{"compound": "N diffusion along the Mo(110)/Ti(0001) coincidence interface", "system": "matched at 15:14 surface cells, rotated by 0.4°, Ti strained by 1.4% and -0.6%", "method": "RPBE", "remark": "the same calculation in r2SCAN missed its lab check; an idealized interface; metastable, as the host can rebuild around the defect; a lower structure of the clean boundary exists", "substitutional N energy relative to the most stable N site there [eV]": 2.60}
{"compound": "intergranular nitrogen diffusion along the Σ3(112)[1-10] symmetrical tilt boundary in fcc iridium", "method": "PBEsol", "remark": "the same calculation in r2SCAN missed its lab check", "substitutional N energy relative to the most stable N site there [eV]": 0.81, "interstitial nitrogen energy relative to the most stable nitrogen state there [eV]": 0.00}
{"compound": "diffusion of N along the Rh(111)–α-quartz SiO2(0001) coincidence boundary, SiO2 being O-terminated", "system": "matched at 13:4 surface cells, rotated by 13.9°, SiO2 strained by -1.5% and -1.5%", "method": "r2SCAN", "remark": "this method missed its lab check; an idealized interface", "substitutional N energy relative to the most stable N site there [eV]": 0.53}